Calculated properties

r2SCAN predicts that the Σ3 (112)[1-10] symmetric tilt CSL boundary in CsCl-type NiAl with Al substituted by Ta (replacing the least crowded aluminum atom, one solute atom for every 0.80 nm²) (remark: not checked against measurements) has an energy change on moving the solute from a substitutional site in bulk NiAl to the segregation site of -0.05 eV. r2SCAN predicts that Si substituting for Al at the coincidence interface of NiAl(110) with bcc Ta(110) (one solute atom per 0.70 nm², matched at 2:3 surface cells, rotated by 0°, Ta strained by 0.1% and 0.1%) (remark: not checked against measurements; an idealized interface, with no sites tried inside the Ta) has a segregation energy at the most stable site, relative to a substitutional site in bulk NiAl (negative = favorable segregation) of -0.33 eV. r2SCAN predicts that Cl_Ni substitutional defect at the coincidence-site interface of NiAl(110) and Ta-terminated WC-structured TaN(0001) (solute on an Ni site 0.5 Å from the interface, one per 1.51 nm², 13:20 cell match, 16.1° rotation, TaN strain 1.5% and -0.6%) (remark: not checked against measurements; an idealized interface, with no sites tried inside the TaN) has an energy change on moving the solute from a substitutional site in bulk NiAl to the segregation site of -1.10 eV. r2SCAN gives Cl substituting for Al at the coincidence interface of NiAl(110) with O-terminated α-quartz SiO2(0001) (substituting for Al 0.4 Å from the interface plane, one solute atom per 1.74 nm², matched at 15:8 surface cells, rotated by 30°, SiO2 strained by 2.9% and 0.8%) (remark: not checked against measurements; an idealized interface, with no sites tried inside the SiO2; the partner has distorted; a lower, rearranged form isn't counted; the solute relaxes over 1 Å off that site) an energy change on moving the solute from a substitutional site in bulk NiAl to the segregation site of -3.10 eV.